## BaAuBi (space group P6$_{3}$/mmc, no. 194)
revM06 results
calculated direct band gap: 0.878 eV

## IrPd$_{2}$NiSi$_{4}$ (space group Pm, no. 6)
MACE-MPA-0 (machine-learned potential) results
G$_{VRH}$: 69.52 GPa
Hill-averaged Young's modulus: 182.3 GPa
VRH Poisson's ratio: 0.311
polycrystalline longitudinal elastic wave velocity v$_{l}$: 5.462 km s⁻¹
polycrystalline transverse sound velocity: 2.859 km s⁻¹
elastic-constant Debye temperature T$_{D}$: 394.5 K

## WGaBr$_{6}$ (space group F$\bar{4}$3m, no. 216), at the lattice parameters of WGaCl$_{6}$
HSE06 results
density of electronic states g(E) within roughly 0.2 eV on either side of the Fermi level: 0.648 states/eV per atom

## CrWFe$_{10}$ (space group Cm, no. 8)
PET-OMat-S (machine-learned potential) results
G$_{VRH}$: 94.89 GPa
Hill-averaged Young's modulus: 229.7 GPa
VRH Poisson's ratio: 0.210
polycrystalline longitudinal elastic wave velocity v$_{l}$: 5.084 km s⁻¹
polycrystalline transverse sound velocity: 3.080 km s⁻¹
elastic-constant Debye temperature T$_{D}$: 455.8 K